According to r2SCAN, a Si dangling bond (backed by two Si and one O) with added O near the interface of SiO2 on Si0.75Ge0.25(001) strained to Si (0.8 Å into the Si0.75Ge0.25 from interface 2) (remark: one site in one model; a lower structure may be missing; the passivant also bonds to other atoms; the same calculation in HSE06 missed its lab check) has a transition level above valence band of Si0.75Ge0.25 (0/-1) of 0.05 eV.